Calculated properties

Ge dangling bond (backed by two Si and one Ge) with added SH near the interface of SiO2 on relaxed Si0.5Ge0.5(001), z = 0.9 Å into Si0.5Ge0.5, with z = 0 at interface 1 by DFT-r2SCAN (remark: one site in one model; shallow levels aren't counted; a lower structure may be missing) => lowest-energy charge state over the entire Si0.5Ge0.5 bandgap 0.00 e